Calculated properties

wurtzite GaN co-doped with Be (8.33% of cation sites) and Sn (8.33% of cation sites) (fully relaxed Ga40Be4Sn4N48 supercell, one special quasi-random structure) was studied in LDA (remark: not checked against measurements), where its kt2 (electromechanical coupling) equals 1.8 %.

Within r2SCAN+rVV10, one Cu atom on free-standing monolayer 1T-TiS2 with one S vacancy in the upper face (where it lands from below) is found to have a q_Bader(Cu) of 0.43 e, a Hirshfeld moment on Cu of 0.00 μB, a net magnetic moment (spin) of 3 μB, a shortest Cu–S interatomic distance of 2.13 Å and a shortest Cu–Ti interatomic distance of 2.77 Å.

Within rev-vdW-DF2, cyclo[CH2CH2CH2CH2CH2CH2CH2CH]_ads → cyclo[CH2CH2CH2CH2CH2CH2CHCH]_ads + H_ads at the rhodium (111) surface is found to have a TS C···H distance (bond cleavage) of 1.36 Å, a magnitude of the imaginary vibrational wavenumber at the saddle point, slab kept rigid of 164 cm⁻¹, a transition-state net Bader charge of the adsorbate of 0.05 e and an E_ZPE(TS) − E_ZPE(IS) of -0.05 eV.

Within RPBE//r2SCAN+rVV10, the reaction H* + H* → H2(g) (recombinative desorption) at the two atoms of one dimer (Ge-H and Ge-H) on otherwise clean Ge (001)-2×1 surface with +1.5% in-plane lattice strain (2.64 nm² supercell) (remark: r2SCAN+rVV10 missed its lab check on barriers) is found to have an E_act of 1.76 eV and a reverse barrier from the adsorbed products of 1.04 eV.

Within LAK on r2SCAN geometries, an In atom (neighbours O at 1.97, 2.03, 2.08 and 2.22 Å; nearest metal Zn at 2.90 Å; 2.39 Å from the defect) at an O vacancy holding two H (charge +1; as two H on metals; the missing O was bonded to 2 In and 1 Ga; nearest metals Ga at 1.7 Å, In at 2.0 Å, In at 2.4 Å, Ga at 3.3 Å and Zn at 3.9 Å) in reduced-density amorphous InGaZnO4 (ρ = 4.75 g cm⁻³) (remark: a learned potential made the glass; the structure isn't a minimum in HSE06; this form is never the stable one in HSE06) is found to have an integrated s spin density within the atom's PAW sphere of -0.002 electrons, a n_p↑ − n_p↓ within the atomic PAW sphere of -0.003 electrons and a d contribution to the atomic spin moment inside the PAW sphere of -0.001 electrons.

An ordered monolayer of the carboxylic acid C5H10O2 (R-COOH → RCOO* + H*, R = butyl, H* on a surface anion) on bare monoclinic WO3(001) (1.84 molecules per nm², 1 per cell) was studied in rev-vdW-DF2 (remark: protons moved, so the layer isn't quite the equation's product), where its number of gauche defects in the chains equals 0 per cell, its mean number of adsorbate–substrate bonds equals 1 per molecule and its d(O_mol–W_surf) equals 2.20 Å.

Within DD-PBE0 on r2SCAN geometries, an Mo atom dissolved interstitially in amorphous Ta2O5 (q = 0, average of the lowest-energy sites of the cells) (remark: not checked against measurements; a learned potential made the glass) is found to have a solution energy relative to an isolated Mo atom of -2.43 eV.

Within ωB97M-V without VV10//ωB97X-D3(BJ), gaseous ReH3 (name: rhenium trihydride) (remark: a ground state's spin is unsure) is found to have a dipole moment μ of 0.02 D.

the gas-phase dissociative ionization e⁻ + NEt → C2H5 + N⁺ + 2 e⁻ (parent molecule: ethylnitrene) was studied in PBE0-D3(BJ)//ωB97X-D3(BJ) (remark: not checked against measurements), where its E_th (thermochemical, 0 K) equals 17.95 eV.

Within r2SCAN+rVV10, a shorted capacitor of tetragonal (P42/nmc) Hf0.5Zr0.5O2 (100) between Si-ended CoSi2(001) electrodes (8 cation planes thick, ordered alloy, clamped to the polar phase's lattice, pseudocubic indices, fourfold axis in the plane along the polar phase's long axis, fluorite-type CoSi2 strained to fit the film, abrupt single-domain model) (remark: not checked against measurements; the electrode is strained by up to 5.1%; the film didn't stay uniform, so its phase and any polarization are only the starting ones) is found to have an E(capacitor) − E(same capacitor, polar film) of 39 meV per formula unit.

The etch step Cl(g) → Cl (on the site's own Si), with the surface's Ge-Si (the named bond) parted (the first reaction of Cl• near the Si-Ge back bond of (*Ge)(*Si)SiCl2; once the site has reacted with 1 Cl2; Ge in place of one of the site's Si neighbours) on Si(100)-(2×1) slab fully Cl-capped at the dimers, one Cl per dimer atom (1.18 nm² supercell) was studied in r2SCAN+rVV10 (remark: this method missed its lab check on barriers; another bond may react more easily; includes the strain of a crowded layer; semilocal DFT tends to lower or remove radicals' barriers; the path was followed in a higher electronic state; the saddle may be that of another motion), where its energy barrier from the adsorbed state equals 0.08 eV and its reverse barrier equals 2.30 eV.

Within PBEsol + non-self-consistent spin-orbit coupling on rescaled r2SCAN geometries, a free-standing [111] nanowire (d = 1.19 nm) of cubic W (#229) (19-atom repeat unit) is found to have a N(E_F) of 0.788 states/(eV atom).